Calculated properties

| crystal | symmetry | theory | remark | formation energy per atom [eV/atom] |
|---|---|---|---|---|
| In4 P4 Se1 Zn1 | R3m, #160 | rMS-RPBEl | doubtful: it includes the strain energy of another functional's geometry | -0.28 |
| Cd4 Mg1 S1 Se4 | Imm2, #44 | HSE06 hybrid DFT | doubtful: it includes the strain energy of another functional's geometry | -0.89 |
| Br1 I2 K2 Na1 | Immm, #71 | r2SCAN meta-GGA | - | -1.82 |
| Ga1 Nb1 Ni4 | C2/m, #12 | SevenNet-0 (machine-learned potential) | - | -0.29 |
| S3 Sc2 Y1 | P-3m1, #164 | RPA@r2SCAN | doubtful: it includes the strain energy of another functional's geometry | -2.17 |
| YRu2GeSi | I4mm | r2SCAN meta-GGA | - | -0.85 |
| Lu1 Sc1 Se2 | P4/mmm, #123 | PET-OMat-S (machine-learned potential) | - | -1.58 |
| As1 Cd1 Pd5 | P4/mmm, #123 | PBEsol+SOC | doubtful: it includes the strain energy of another functional's geometry | -0.37 |
| Ag2 Pt2 Zn1 | I4/mmm, #139 | LAK | doubtful: it includes the strain energy of another functional's geometry | -0.26 |
| SrCuAs | P63/mmc | r2SCAN meta-GGA | - | -0.95 |
| Au2 Ga1 Hf1 | P4/mmm, #123 | DFT (PBEsol) | - | -0.37 |
| Ag1 Ba1 Sr1 Zn1 | R3m, #160 | HSE06 hybrid DFT | - | -0.20 |
| Cd1 Mg1 S1 Se1 | R3m, #160 | PET-MAD-S 1.6 (machine-learned potential) | - | -1.18 |
| PtNi2Ga | I-4m2 | MACE-MPA-0 (machine-learned potential) | - | -0.37 |
| MgZr2Sn | P4/mmm | r2SCAN meta-GGA | - | -0.35 |
| Au1 Ba2 N1 | R-3m, #166 | LAK | doubtful: it includes the strain energy of another functional's geometry | -0.78 |